{"formula": "Be-substituted ZnO in the layered hexagonal phase, kept flat, with Be at 25% cation-site occupancy", "case": "in-plane lattice fixed to that of wurtzite (0001) at -3% biaxial strain, one Zn36Be12O48 special quasirandom structure", "xc": "r2SCAN+rVV10", "average Bader charge per Zn atom [e]": 1.29, "average Bader charge per Be atom [e]": 1.75, "average Bader charge per O atom [e]": -1.41}